According to HSE, the (100) surface of CsNaSb (I4/mmm) (5.5 Å film) has a calculated min. direct gap of 0.176 eV.
According to HSE06+D3, a sheet of H3OBr (R3m) (2 layers) has an average electron effective mass of 0.51 m0.